DFT results

DFT (r2SCAN) predicts that FeNb2C (space group P63/mmc) has a magnetic moment per atom of 0.53 μB per atom.